First-principles data

KLiTe [P4/nmm] / HSEsol / calculated Eg 3.30 eV
NaTlCl4 [P21/c] / HSE06 / calculated Eg 2.97 eV
SrLu₂TiO₆ [P2₁] / HSE06 / calculated Eg 4.91 eV
PaO2F [R-3m] / HSE06 / calculated Eg 4.47 eV